r²SCAN+rVV10 run on initially bare Ni(111), after adsorbing 14.4 S per nm², 0.62 nm² cell (remark: a rebuilt layer, which a real surface needn't reach; from a provisional projection) finished: mean Ni–Ni back-bond ICOHP before modification (intact bonds, lifted surface Ni bonded to 3 added S) = -1.15 eV, average ICOHP per intact back bond to Ni on the modified surface (raised surface Ni coordinated by 3 added S) = -0.58 eV